When a Zn atom (bonded to 4 O; 2.50 Å from the defect) at an O vacancy holding two H (charge +2; as one H on metal and a hydroxyl; the missing O was bonded to 2 Ga and 1 Zn; nearest metals Ga at 1.7 Å, Ga at 1.9 Å, In at 4.0 Å, Ga at 4.0 Å and Zn at 4.2 Å) in amorphous InGaZnO4 of low density (5.24 g/cm³) is calculated with HSE06 on r²SCAN geometries (remark: such values missed their lab check; a learned potential made the glass), the nuclear quadrupole coupling constant C_Q of ⁶⁷Zn is 15.7 MHz.